Computed values

Task: estimate the PET-OMat-S (machine-learned potential) result for HfIn2Al (I-4m2).
Answer: ΔE$_{f}$ -0.12 eV/atom

Q: What does hybrid DFT (HSE06) give for LaScGa$_{2}$ (Fm$\bar{3}$m) (remark: doubtful: it includes the strain energy of another functional's geometry)?
A: The ΔE$_{f}$ is -0.59 eV/atom.

Task: estimate the DFT-PBEsol result for Rb4MgP2 (R-3m).
Answer: calculated bandgap 0.41 eV

Q: What does DFT (LDA) give for SeTe$_{2}$ (P1)?
A: The atomic volume is 28.9 Å³ per atom.

Q: What does rSCAN give for Mg$_{2}$C$_{3}$ (Pnnm) (under +4.5% shear between [001] and [010])?
A: The calculated direct gap E$_{g}$,dir is 2.988 eV.

Q: What does PBEsol+DMFT give for Zr$_{6}$MnIn$_{2}$ (P$\bar{6}$2m)?
A: The largest lasting magnetic moment of any d shell in the paramagnetic regime is 0.276 μ_B, the largest instantaneous d-shell magnetic moment is 2.021 μ_B and the quasiparticle mass renormalization is 1.035.

Task: estimate the optB88-vdW result for TiRu$_{2}$AgAl$_{2}$ (Cmmm) (in the TiRu$_{2}$RhAl$_{2}$ lattice).
Answer: mean density of states in a window of roughly ±0.2 eV centred on E$_{F}$ 0.553 states/eV per atom

Task: estimate the DFT-PBEsol result for GeSnO$_{4}$ (Cmmm).
Answer: atomic volume 10.8 Å³ per atom

Q: What does MACE-MPA-0 (machine-learned potential) give for Pb$_{4}$SnSe$_{2}$Te$_{3}$ (R3m) (-3% biaxial strain parallel to (0001)) (remark: without LO-TO splitting)?
A: The highest optical phonon frequency at Γ is 155 cm⁻¹.

Q: What does SevenNet-0 (machine-learned potential) give for SrIr$_{2}$O$_{6}$ (P$\bar{3}$1m) (under +1.8% shear between [11$\bar{2}$0] and [1$\bar{1}$00])?
A: The elastic strain energy is 0.321 meV per atom and the τ is 0.393 GPa.

Task: estimate the MEAM (force field) result for 4H-SiC (P63mc) (+2.4% uniaxial strain along [11-20]).
Answer: elastic strain energy 6.587 meV per atom and uniaxial normal stress (compression negative) 8.457 GPa

Q: What does PET-MAD-S 1.6 (machine-learned potential) give for Ga$_{3}$AlBAs$_{5}$ (R3m)?
A: The Voigt–Reuss–Hill shear modulus is 47.71 GPa, the VRH Young's modulus is 117.6 GPa, the elastic stiffness constant C$_{11}$ is 136.6 GPa, the elastic stiffness constant C$_{12}$ is 41.53 GPa, the elastic stiffness constant C$_{13}$ is 33.62 GPa and the elastic stiffness constant C$_{33}$ is 169.3 GPa.

Task: estimate the PET-OMat-S (machine-learned potential) result for LaMnAsO$_{6}$ (P312).
Answer: atomic volume 12.6 Å³ per atom

Task: estimate the DFT (r2SCAN) result for AuGaSnS$_{4}$ (I$\bar{4}$) (remark: doubtful).
Answer: mean electronic dielectric constant ε$_{∞}$ 7.370 and orientationally averaged refractive index in the long-wavelength limit 2.715

Q: What does hybrid DFT (HSE06) give for CsBrF$_{2}$ (Pnnm)?
A: The calculated direct gap E$_{g}$,dir is 5.271 eV.

Q: What does DFT (r2SCAN) give for InAlAsBi (P2221)?
A: The atomic volume is 30.1 Å³ per atom.